| Crystal | System | Functional | Remark | ¹⁷O quadrupolar coupling constant C_Q [MHz] |
|---|---|---|---|---|
| InGaZnO₄ (amorphous) | O atom (bonded to 1 In, 1 Ga and 1 Zn; to 1 In, 1 Ga and 2 Zn without the defect; 2.72 Å from the defect) at an O vacancy (charge 0; the missing O was bonded to 1 In, 1 Ga and 1 Zn; nearest metals In at 1.4 Å, Ga at 1.6 Å, Zn at 2.3 Å, Zn at 2.8 Å and Zn at 3.0 Å) | HSE06 on r²SCAN geometries | such values missed their lab check; a learned potential made the glass | 1.98 |